DFT results

| compound | space group | method | result |
|---|---|---|---|
| W2AgYO8 | P-1 | r²SCAN | field gradient Vzz (Ag) -11.9 ×10²¹ V/m²; field gradient's asymmetry (Ag) 0.87; field gradient Vzz (Y) 12.3 ×10²¹ V/m²; field gradient's asymmetry (Y) 0.16; field gradient Vzz (W) -28.2 ×10²¹ V/m²; field gradient's asymmetry (W) 0.60 |
| La2Au3Sb | Pmm2 | r²SCAN | field gradient Vzz (Sb) -21.7 ×10²¹ V/m²; field gradient's asymmetry (Sb) 0.33; quadrupole coupling size (Sb) 285 MHz; highest NQR line (Sb) 83.9 MHz |